Computed values

Nb10GaGe (space group C2/m) was studied in r2SCAN, where its DOS near E_F (about ±0.4 eV) equals 0.823 states/eV per atom, its highest phonon frequency at q = 0 for the cell used in the calculation equals 245.9 cm-1 and its ΔE_mix vs. Cmmm Nb5Ge and Cmmm Nb5Ga equals -1.005 meV per atom.

Co6Zn3Si2Ge (space group Cmmm) ((001) in-plane biaxial strain of +2%, no out-of-plane cell relaxation) was studied in r2SCAN, where its mean nearest-neighbour distance equals 2.402 Å, its shortest center-to-vertex distance in the Co coordination polyhedron equals 2.346 Å and its d_max from Co to its first coordination shell equals 2.845 Å.

AgCd2InSe4 (space group I-42m) was studied in PBEsol, where its Hill-averaged shear modulus G_H equals 14.88 GPa, its Young's modulus E in the Hill approximation equals 40.82 GPa, its elastic modulus C11 equals 64.51 GPa, its elastic modulus C12 equals 47.51 GPa, its elastic modulus C13 equals 47.15 GPa and its elastic modulus C33 equals 63.76 GPa.

ordered ZnS0.25Se0.5Te0.25 (space group Pmm2) was studied in PET-OMAD-S (machine-learned potential), where its lowest q = 0 optical phonon frequency ν_opt (minus sign if imaginary) equals 50.17 cm-1, its average κ_L at room temperature equals 11.16 W m-1 K-1 and its average lattice thermal conductivity of the isotopically pure crystal at room temperature equals 11.59 W m-1 K-1.

Within AK13, KTl2TaO4 (space group Cm) is found to have a mean electronic dielectric constant ε_∞ of 3.458 and a direction-averaged n(0) of 1.860.

Within PBEsol, TiRh7 (space group Fm-3m) ((001) in-plane biaxial strain of +1%) (remark: without LO-TO splitting) is found to have a top zone-centre optical mode of 260 cm-1.

MoV2S4Se2 (space group P-3m1) was studied in rVV10, where its lowest q = 0 optical phonon frequency ν_opt (minus sign if imaginary) equals 24.93 cm-1.

Within HSE06, Na3VS2Se2 (space group Fmm2) is found to have a lowest q = 0 optical phonon frequency ν_opt (minus sign if imaginary) of 67.23 cm-1.